Compound	Space group	Case	Method	Remark	Result
HfCdCu2Se2Te2	Fmm2	-	HSE06	-	computed minimum direct energy gap 1.693 eV
SnNI	P4/nmm	-	rVV10	-	lowest ω_opt(Γ) (< 0 if imaginary) -49.67 1/cm
ZnLaPN	R3m	-	HSEsol+SOC	-	computed Eg 0.00 eV
SnSr4Te5	I4/mmm	-	evGW0@r²SCAN	-	computed Eg 1.36 eV
Os4Al3Si	P4/mmm	-	PET-OMat-S (machine-learned potential)	without LO-TO splitting	highest optical phonon frequency at Γ 359 1/cm
NbTiO4	I-4m2	-2% uniaxial strain along [001]	HSE06	-	magnetic moment 0.12 μ_B/atom
CsCa2NaCl6	R3	-	r2SCAN	-	electron band mass 0.45 m_0
Ga2NAs	P-4m2	+3% shear strain between [110] and [001]	r2SCAN	without LO-TO splitting	highest optical phonon frequency at Γ 522 1/cm
InAl3PAs3	Cm	-	AM05	doubtful: it includes the strain energy of another functional's geometry	ΔH_mix relative to In4PAs3 (C2/m) and Al4PAs3 (C2/m) 17.51 meV atom⁻¹
NiCu2Al3	Imma	-	SevenNet-0 (machine-learned potential)	-	formation energy -0.30 eV atom⁻¹
AlCuAg	P-6m2	-	HSE06	-	mean atomic volume 14.9 Å^3/atom
Pd8Te	I4/mmm	-2% uniaxial strain along [001]	HSE06	-	DOS near EF (about ±0.2 eV) 0.636 states/eV per atom; E(ε) − E(0) 1.327 meV atom⁻¹; uniaxial stress (tension positive) -1.161 GPa
MoTiTa2P4	Pmm2	-	MACE-MPA-0 (machine-learned potential)	-	K0 179 GPa
InCu4Ca	F-43m	+1.5% uniaxial strain along [001]	r2SCAN	-	mass per unit volume 7.284 g/cm^3; ⟨dNN⟩ 2.659 Å; minimum first-shell distance around Cu 2.503 Å; distance from copper to the furthest atom in its first coordination sphere 2.563 Å; average transverse strain -0.478 %
chalcopyrite-type CuPN2	-	-	PET-OMat-S (machine-learned potential)	-	mean κ_lat (T = 300 K) 10.20 W/m·K; phonon thermal conductivity perpendicular to the c-axis at 300 K 8.652 W/m·K; lattice thermal conductivity κL along c at 300 K 13.30 W/m·K; directionally averaged lattice thermal conductivity at 300 K without isotope scattering 10.23 W/m·K
HgAuCsTe2	Cmme	-	r2SCAN	-	computed Eg 1.03 eV